First-principles data

Compound	System	Theory	Remark	Result
amorphous SiO2 with 4.1 OH per nm², carrying the product of O-H* + Ru(EtCp)(dmpd) → O-Ru(EtCp)* + Hdmpd	reaction Ru(EtCp)* + H2 → RuH* + EtCpH, 1.45 nm² cell, gas at 10 Pa	transition-state theory on rev-vdW-DF2//r²SCAN+rVV10	not checked against measurements; a structure isn't fully relaxed; one patch of a glass that a learned potential made; the precursor's own reaction is doubtful; the product can fall back, so it assumes a further step that takes 1 s; the reference surface isn't in its lowest form; the reference surface relaxed to a lower form; the saddle may be that of another motion; the slab has a lower form; with estimated vibrations	log10 of the net rate per site in s⁻¹, ignoring competing reactions (150 °C) -12.1; log10 of the net rate per site in s⁻¹, ignoring competing reactions (250 °C) -12.0; log10 of the net rate per site in s⁻¹, ignoring competing reactions (350 °C) -12.0; log10 of the net rate per site in s⁻¹, ignoring competing reactions (450 °C) -11.9
underdense amorphous InGaZnO4 of density 5.24 g/cm³	Ga atom (bonded to 4 O; 2.72 Å from the defect) at interstitial H (charge -1; as H on metal; nearest metals In at 1.7 Å, Ga at 2.7 Å, Zn at 3.0 Å, Zn at 3.3 Å and Ga at 3.5 Å)	r2SCAN	such values missed their lab check; a learned potential made the glass; usually not the lowest form at this charge	quadrupole coupling C_Q of ⁷¹Ga 14.9 MHz; field-gradient asymmetry η 0.70